Calculated properties

GaFrS2 in C2/c, (001) surface, 5.4-Å-thick slab by HSE → calculated direct band gap 3.791 eV
AlIn4As3Sb2 in R3m, (11-20) surface, 8.7-Å-thick slab by HSE12 → calculated direct band gap 1.686 eV
ZnBeSe2, (010) film, ~8 Å slab cut parallel to the {110} planes of the cubic parent structure by HSE → calculated direct band gap 3.601 eV
GaReSi in P4/nmm by WC → calculated direct band gap 0.854 eV